DFT results

| Crystal | System | Method | Remark | Result |
|---|---|---|---|---|
| the reaction AlH(acac)* → Al(acac)* + H* on Al/Cu-terminated η2-CuAl(001) (axes b < c < a) | acac: acetylacetonate | rev-vdW-DF2 | this method puts whole depositions too far uphill | reaction energy for separately adsorbed reactants and products 0.57 eV |
| α-cristobalite SiO<sub>2</sub>(101) with a single-silanol density of 4.9 × 10^14 cm⁻² | etch step (*O)2SiF2 + HF(g) + NH3(g) → (*O)SiF3 + *OH + NH3(g) (HF breaking the Si-O back bond, with NH3 as the proton's relay; once the site has reacted with 1 HF), 1.63 nm² slab cell | HSE06-D3(BJ)//r2SCAN+rVV10 | not checked against measurements | net reaction energy including product desorption, relative to the separated reactants -0.28 eV; minimum ΔE<sub>rxn</sub> over the sites sampled (separated reactants → separated products) -0.39 eV; energy of the adsorbed products relative to the separated reactants, before desorption -1.03 eV; E<sub>des</sub> of the gaseous product 0.75 eV |